With HSE06, we obtain for a slab cut parallel to the (110) plane of AuCuPd4 (roughly 12 angstroms thick) a theoretical band gap of 0.0 eV.
With r²SCAN, we obtain for the (101) facet of Au2SnSr3 (P4/mmm, No. 123) (thickness t = 7.2 Å) a theoretical band gap of 0.0 eV.
With HISS, we obtain for the (101) facet of tetragonal calcium wolframate (thickness t = 9.5 Å) a theoretical band gap of 6.8 eV.
Calculations on the (110) facet of Ca4Sr3Zn (P4/mmm, No. 123) (thickness t = 13.7 Å) with BEEF-vdW yield a theoretical band gap of 0.0 eV.
With DD-RSH-CAM, we obtain for AgCs2CuNa4O4 (Cmmm, No. 65) a theoretical band gap of 4.7 eV.
With HSE06, we obtain for Ni4Pd (I4/m, No. 87) a theoretical band gap of 0.0 eV.
With GW (G0W0 from r2SCAN), we obtain for a nanosheet of C2N2H5Cl (Cmc21, No. 36) (2 ML) (remark: doubtful: the result may have an error that comes from the set-up or the analysis) a theoretical band gap of 8.9 eV.
With HSE06, we obtain for the (100) facet of GeSc6Te5 (C2/m, No. 12) (thickness t = 10.0 Å) a theoretical band gap of 0.0 eV.
With r2SCANh, we obtain for As2Ba4BiSbZn2 (Pm, No. 6) a theoretical band gap of 1.1 eV.
Calculations on AgCu3Ni (R3m, No. 160) with r²SCAN yield a theoretical band gap of 0.0 eV.
Calculations on the (001) surface of GeTe2 (C2/c) (11.5 Å film) with r²SCAN yield a theoretical band gap of 0.8 eV. Experimentally, GeTe2 (phase not stated) has an optical gap of 0.84 eV (film, annealed at 60 °C, partly crystallised, Tauc plot).
Calculations on the (11-20) facet of CsLa2O4Rb (P-6m2, No. 187) (thickness t = 9.3 Å) with HSEsol yield a theoretical band gap of 2.6 eV.
With LDA+SOC, we obtain for a slab cut parallel to the (0001) plane of CaY3 (film thickness ca. 11 Å, {0001} surface in the underlying hexagonal setting) a theoretical band gap of 0.0 eV.
Calculations on the (100) facet of Cr4Mo (I4/m, No. 87) (thickness t = 9.7 Å) with r²SCAN yield a theoretical band gap of 0.0 eV.
With rev-vdW-DF2, we obtain for AuBiIn (P63mc, No. 186) a theoretical band gap of 0.0 eV.
Calculations on BaP2Zr (R-3m, No. 166) with HSE12s yield a theoretical band gap of 0.0 eV.